compound & symmetry & case & theory & remark & result \\
\hline
zincblende CoN & - & - & RPA@r²SCAN & - & formation energy 0.34 eV per atom \\
BaMgCu2 & R-3m & - & DFT-PBEsol & - & elastic Debye temperature 207.8 K \\
IrCa2B & R3m & - & DFT-HSE06 & - & density of states within about 0.2 eV of the Fermi level 0.509 states/eV per atom \\
Zn3HgMg2S6 & P3m1 & - & DFT-r2SCAN & - & hole mass (harmonic mean over directions) 0.568 m_e \\
Cu4Nb & I4/m & - & DFT (LDA) & - & volume 12.2 Å³ per atom \\
LaH2I & R-3m & - & r²SCAN+D3(BJ) & - & lattice constant a 4.103 Å; lattice constant c 34.16 Å; density 5.358 g/cm³; mean distance to the nearest neighbour 2.605 Å \\
Y2S2Se & Immm & - & DFT-PBEsol & - & volume 26.7 Å³ per atom \\
Ge2Si & P-3m1 & - & DFT-r2SCAN & - & lattice constant a 3.953 Å; lattice constant c 9.677 Å; density 4.396 g/cm³; mean distance to the nearest neighbour 2.412 Å; shortest distance from Ge to its first shell of neighbours 2.404 Å; longest distance from Ge to its first shell of neighbours 2.448 Å \\
W2SeSTe2 & Pm & - & rVV10 & - & volume 23.2 Å³ per atom \\
Ti3W5 & Pm & - & EAM (force field) & - & lowest optical phonon at the zone centre (negative if imaginary) 105.4 cm⁻¹ \\
CsK4Cl5 & Immm & on the lattice of CsRb4Cl5 & DD-RSH-CAM+SOC & - & calculated band gap 8.59 eV \\
Os2YGeAs & I4mm & - & DFT-HSE06 & - & calculated band gap 0.00 eV \\
Ag5Zr & P4/mmm & - & EAM (force field) & - & lowest optical phonon at the zone centre (negative if imaginary) 59.90 cm⁻¹ \\
ZnMnSe2 & R-3m & - & DFT-PBEsol & not the ground state & volume 18.6 Å³ per atom \\
GaNiRhZr & F-43m & - & DFT-r2SCAN & - & formation energy -0.68 eV per atom \\
Ag2SrS2 & I4_1/amd & - & DFT-PBEsol & - & mean electronic relative permittivity 6.795; long-wavelength refractive index (mean over directions) 2.607 \\
GeSiO4 & Cmmm & 8 GPa & PET-OMAD-S (machine-learned potential) & - & volume 8.4 Å³ per atom \\
PdMo3 & Pm-3n & - & PET-OMat-S (machine-learned potential) & without LO-TO splitting & highest zone-center phonon 241 cm⁻¹ \\
PdCa3As4 & Immm & using the Sr3PdAs4 cell parameters & DFT-PBEsol & - & lowest optical phonon at the zone centre (negative if imaginary) 34.62 cm⁻¹ \\
AuCs4I2Cl & P2/m & - & WC & - & calculated smallest direct gap 3.446 eV \\
W5Nb4 & P-3m1 & - & DFT-PBEsol & - & elastic constant C44 112.0 GPa; Poisson's ratio (Hill average) 0.327; longitudinal speed of sound in a polycrystal 5.174 km/s; transverse speed of sound in a polycrystal 2.623 km/s; elastic Debye temperature 344.6 K \\
SrCaSn2N4 & P4mm & - & r²SCAN+D3(BJ)-ATM & - & calculated smallest direct gap 1.499 eV \\
Ru2Ni3Ag & P4/mmm & on the lattice of Fe2Ni3Ag & WC & - & density of states within about 0.2 eV of the Fermi level 1.226 states/eV per atom \\
Cu2Mg2Ca3As4 & P-3m1 & - & WC & doubtful: it includes the strain energy of another functional's geometry & formation energy -0.88 eV per atom \\